First-principles data

bare Ru(0001) slab, Hf atom (bonded to O and 7 C, and to 3 Ru of the surface) of intact adsorbed Hf(MeCp)2Me(OMe), coverage 0.63 per nm² by r2SCAN ΔSCF on r2SCAN+rVV10 geometries (remark: its lab check passed, but had no case like this; partly dissociated, with a bond stretched by over 18%; its calibration, in a metal, may not carry over; at best metastable, as a reacted form is lower; less sure for a transition metal in a compound) -> Hf 4f7/2 core-level binding energy relative to E_F (calibrated against one experimental peak) 15.52 eV
a-HfO₂ with OH coverage of 6.7 nm⁻², surface Hf atom (bonded to 6 O, and to C of the adsorbate; 3.1 Å below the adsorbate-free surface's top heavy atom; one of 2 alike) beside intact adsorbed CH2, coverage 0.84 per nm² by HSE06 ΔSCF on r2SCAN+rVV10 geometries (remark: its lab check passed, but had no case like this; one small patch, and a learned potential made the glass; its calibration, in a metal, may not carry over; at best metastable, as a reacted form is lower; a bond of the surface opens; less sure for a transition metal in a compound) -> BE(Hf 4f7/2) relative to E_vac of the surface prior to adsorption (single-line experimental calibration) 20.71 eV
a-SiO₂ terminated by OSi(CH3)3 (2.1 nm⁻²) and OH (2.1 nm⁻²), Hf atom (bonded to 4 I, and to 2 O of the surface) of intact adsorbed HfI4, coverage 0.69 per nm² by r2SCAN ΔSCF on r2SCAN+rVV10 geometries (remark: its lab check passed, but had no case like this; one small patch, and a learned potential made the glass; the surface is metastable, as it has a lower form; its calibration, in a metal, may not carry over; less sure for a transition metal in a compound) -> BE(Hf 4f7/2) relative to E_vac of the surface prior to adsorption (single-line experimental calibration) 21.70 eV
a-Al₂O₃ with OH coverage of 7.2 nm⁻², Hf atom (bonded to 4 O, and to 2 O of the surface) of intact adsorbed Hf(OtBu)4, coverage 0.45 per nm² by PBEsol ΔSCF on r2SCAN+rVV10 geometries (remark: its lab check passed, but had no case like this; one small patch, and a learned potential made the glass; the surface is metastable, as it has a lower form; partly dissociated, with a bond stretched by over 18%; its calibration, in a metal, may not carry over; a bond of the surface opens; less sure for a transition metal in a compound) -> BE(Hf 4f7/2) relative to E_vac of the surface prior to adsorption (single-line experimental calibration) 21.15 eV
bare Cu(100), Hf atom (bonded to 4 Cl, and to 5 Cu of the surface) of intact adsorbed HfCl4, coverage 0.99 per nm² by r2SCAN ΔSCF on r2SCAN+rVV10 geometries (remark: its lab check passed, but had no case like this; its calibration, in a metal, may not carry over; less sure for a transition metal in a compound) -> Hf 4f7/2 core-level binding energy relative to E_F (calibrated against one experimental peak) 15.95 eV
bare bixbyite In2O3(111), Hf atom (bonded to 4 Cl, and to O of the surface) of intact adsorbed HfCl4, coverage 0.56 per nm² by HSE06 ΔSCF on r2SCAN+rVV10 geometries (remark: its lab check passed, but had no case like this; partly dissociated, with a bond stretched by over 18%; its calibration, in a metal, may not carry over; at best metastable, as a reacted form is lower; less sure for a transition metal in a compound) -> BE(Hf 4f7/2) relative to E_vac of the surface prior to adsorption (single-line experimental calibration) 21.98 eV
clean InAs(110) surface, Hf atom (in Cl3Hf; bonded to 3 Cl, and to As of the surface) of the adsorbed product of the step HfCl4 → HfCl3* + Cl*, coverage 0.64 per nm² by PBEsol ΔSCF on r2SCAN+rVV10 geometries (remark: its lab check passed, but had no case like this; its calibration, in a metal, may not carry over; the product may have lower forms; less sure, as electrons probably drifted into a level that the hole pulls down; less sure for a transition metal in a compound) -> BE(Hf 4f7/2) relative to E_vac of the surface prior to adsorption (single-line experimental calibration) 21.48 eV